Calculated properties

Calculations on Si₅CGe₄ [Cm] with HSE06 yield a density of electronic states g(E) within roughly 0.4 eV on either side of the Fermi level of 0.027 states/eV per atom. With HSE06, we obtain for Co substituting for Fe in MnFe2Ga3 [Cmmm] (1 in 12) a density of electronic states g(E) within roughly 0.4 eV on either side of the Fermi level of 0.249 states/eV per atom, a spin polarization ratio near the Fermi energy of 0.52 %, a M_tot per cell of 0.523 Bohr magnetons and a highest spin moment of any atom of 3.907 Bohr magnetons. Calculations on TaMo₄Se₁₀ [P1] with LDA yield a density of electronic states g(E) within roughly 0.4 eV on either side of the Fermi level of 0.382 states/eV per atom. Calculations on an In dopant on an Al site (In_Al) (site 1 of 6) in RhCu₃Al₆ [P3m1] (sublattice concentration 1/18) with r2SCAN yield a density of electronic states g(E) within roughly 0.4 eV on either side of the Fermi level of 0.180 states/eV per atom. Calculations on Nb7Fe6 [R-3m] with MACE-MPA-0 (machine-learned potential) yield a B_0 of 184 GPa. With r2SCAN, we obtain for a neutral Se-on-Sn antisite (Se_Sn) in LaSnSe [P4/nmm] (supercell size: 24 atoms) a density of electronic states g(E) within roughly 0.4 eV on either side of the Fermi level of 0.425 states/eV per atom. With r2SCAN, we obtain for an As dopant on a Ti site (As_Ti) in C15 TiCo₂ (sublattice concentration 1/8) a cell length a of 6.684 Å and a volumetric strain based on volume per atom of 4.927 %. Calculations on a Bi dopant on a Ge site (Bi_Ge) (next to 4 Si) in SiGe [P4̄m2] (sublattice concentration 1/32) with optB88-vdW (remark: doubtful: it includes the strain energy of another functional's geometry) yield a ΔE_sub of 1.62 eV. Calculations on an Ag dopant on a W site (Ag_W) in D019 WIr₃ (sublattice concentration 1/6) with r2SCAN yield a cell length a of 5.506 Å, a c of 4.422 Å, an average distance from the impurity site to the 12 nearest atoms of 2.782 Å and a volumetric strain based on volume per atom of 0.486 %. With rev-vdW-DF2, we obtain for Ti₁₀Ga₃As₃ [P6̄2m] a density of electronic states g(E) within roughly 0.4 eV on either side of the Fermi level of 0.803 states/eV per atom. Calculations on a neutral B interstitial (Bᵢ) in Mg₃BN₃ [P6₃/m] (supercell size: 28 atoms) with HSE06 yield a calculated largest energy gap near the Fermi level of 0.974 eV, a calculated gap between the highest occupied and lowest unoccupied levels of 0.974 eV, a M_tot per cell of 1 Bohr magnetons and a highest spin moment of any atom of 0.291 Bohr magnetons. With PBEsol, we obtain for the (110) facet of anti-rutile Ti₂N (film thickness 13.9 Å) a density of electronic states g(E) within roughly 0.2 eV on either side of the Fermi level of 0.734 states/eV per atom. With PBEsol, we obtain for the (112̄0) facet of SrCuBi [P6̄m2] (film thickness 18.2 Å) a work function Φ of 3.48 eV. Calculations on La₃Pt₄Ge₂Si₂ [Immm] with PBEsol yield a cell volume per atom of 20.1 Å³ per atom. With PBEsol, we obtain for In substituting for Ta in ferroelectric LiTaO3 [R3c] (1 in 8) a M_tot per cell of 2 Bohr magnetons and a highest spin moment of any atom of 0.329 Bohr magnetons. Calculations on Cu2SiSe3 [Cmc21] with MACE-MPA-0 (machine-learned potential) yield a formation energy of -0.29 eV/atom. Calculations on a two-dimensional (2D) nanosheet of RhTeCl [C2/m] (3L) with rVV10 yield an orientationally averaged effective hole mass (harmonic average) of 2.258 m_e. With BEEF-vdW, we obtain for the (10-10) surface of Ca2MgAg3 [P-3m1] (4.3 Å film) (remark: doubtful: it includes the strain energy of another functional's geometry) a surface formation energy of 0.70 J m⁻². Calculations on a neutral S vacancy (next to 4 Zn) in MgZn5S3Se3 [Cm] (36-atom cell, from the pure elements) with r2SCAN yield a defect formation enthalpy ΔH_f of 4.15 eV. Calculations on a neutral N vacancy (site 4 of 7) in Ga6Al2N7P [P3m1] (48-atom cell, from the pure elements) with PBEsol yield a defect formation enthalpy ΔH_f of 3.70 eV. With BLYP, we obtain for the (010) surface of WSi2C3 [Imm2] (14.3 Å film) a density of electronic states g(E) within roughly 0.2 eV on either side of the Fermi level of 0.298 states/eV per atom. With PET-OMAD-S (machine-learned potential), we obtain for a neutral Sb-on-Ga antisite (Sb_Ga) (site 3 of 6) in Ga₆PAs₄Sb [Pmm2] (pure-element reservoirs, 24-atom supercell) a defect formation enthalpy ΔH_f of 1.91 eV. Calculations on the (100) facet of YTe₂ [P4/nmm] (film thickness 6.6 Å) with HSE12s (remark: doubtful: it includes the strain energy of another functional's geometry) yield a surface formation energy of 0.66 J m⁻². Calculations on a neutral vacant Ni site (Va_Ni) (7-fold site) in SrCaNi₄Sn₂ [P6̄m2] (pure-element reservoirs, 32-atom supercell) with HSE06 (remark: doubtful: it includes the strain energy of another functional's geometry) yield a defect formation enthalpy ΔH_f of 0.42 eV. Calculations on a neutral vacant Y site (Va_Y) (site 1 of 2) in CaY₂HfAs₄ [P2/m] (supercell size: 32 atoms) with HSEsol yield a density of electronic states g(E) within roughly 0.4 eV on either side of the Fermi level of 0.236 states/eV per atom. With r2SCAN, we obtain for the (100) facet of RbLiZnO₂ [I4̄m2] (film thickness 7.0 Å) a surface formation energy of 0.75 J m⁻². Calculations on a Cd dopant on a Bi site (Cd_Bi) in Zr₄Bi₃ [I4̄3d] (sublattice concentration 1/12) with HSE06 yield a density of electronic states g(E) within roughly 0.4 eV on either side of the Fermi level of 0.545 states/eV per atom. With HSE06, we obtain for a Zr dopant on a Ti site (Zr_Ti) in inverse spinel Co₂TiO₄ [Imma] (sublattice concentration 1/4) (remark: not the ground state) a calculated largest energy gap near the Fermi level of 2.510 eV, a calculated gap between the highest occupied and lowest unoccupied levels of 2.510 eV, a M_tot per cell of 24 Bohr magnetons and a highest spin moment of any atom of 2.678 Bohr magnetons. With r2SCAN, we obtain for Mo₅RuAl₂ [P4̄m2] a cell length a of 4.914 Å and a c of 4.939 Å. With HSE06, we obtain for a thin film exposing the (001) face of TiPtAu (thickness: approx. 8 Å, indexing: ordered cell, substitution: Zn for outermost Au) a density of electronic states g(E) within roughly 0.2 eV on either side of the Fermi level of 0.408 states/eV per atom. Calculations on a neutral Se vacancy (site 3 of 3) in Cd4Se3Te [Pm] (32-atom cell) with CAM-B3LYP+SOC yield a calculated largest energy gap near the Fermi level of 3.934 eV and a calculated gap between the highest occupied and lowest unoccupied levels of 3.934 eV. With r2SCAN, we obtain for the (100) surface of BeAg2SnS4 [I-4] (8.4 Å film) a surface formation energy of 0.82 J m⁻².